- (110)-oriented FePt₂Ni surface [No. 123], 5.8 Å thin film: PBE work function 5.1 eV
- ordered Sb₂S₁.₅Te₁.₅, Br-on-Te substitution (site 1 of 3) in a sheet, sublattice concentration 1/6: RPBE (remark: doubtful: it includes the strain energy of another functional's geometry) substitution energy -0.1 eV